First-principles data

Zr2CoGe2 (C2/m), at 20 GPa / DFT-PBEsol / volume 14.9 Å³ per atom
In6PAs5 (C222), +3% biaxial strain in the (100) plane, other dimensions held / DFT-r2SCAN / energy relative to the unstrained cell 18.85 meV/atom / mean in-plane stress, positive in tension 3.382 GPa